First-principles data

formula & space group & system & theory & result \\
\hline
Ag3Cu3Cd3Sb4S12 & R3 & temperature: 300 & Boltzmann equation in r²SCAN & Tr(κL)/3 (r2SCAN, T = 300 K) 0.98 W/m·K; lattice thermal conductivity along the least conductive direction at 300 K (BTE, r2SCAN) 0.97 W/m·K; lattice thermal conductivity anisotropy ratio κ_max/κ_min at 300 K (BTE, r2SCAN) 1.03; mean relative phonon linewidth at 300 K (BTE, r2SCAN) 3.31 %; Wigner coherence term as a fraction of the total lattice thermal conductivity at 300 K (r2SCAN, Boltzmann transport) 17.77 % \\
RbPrZnS3 & Pnma & - & r²SCAN+rVV10 & enthalpy of formation -1.71 eV atom⁻¹ \\
BeV2O4 & I41/a & - & r²SCAN+U & magnetic moment per atom 0.00 μ_B/atom \\
Sr2BiO4 & Pbam & - & r2SCAN & reflectance difference between polarizations at 633 nm 5 points; CIELAB a* − b* -3.0 \\
TlCuThTe3 & Pnma & - & HSE06 & magnetic moment per atom 0.00 μ_B/atom \\
MnScGaS4 & Pnma & - & HSE06 & calculated minimum direct energy gap 2.26 eV \\
BeB2Se4 & I-4 & - & r²SCAN+rVV10 & magnetic moment per atom 0.00 μ_B/atom \\
Lu2CrTaO7 & Imma & - & r²SCAN+U & volume per atom 11.7 Å3/atom \\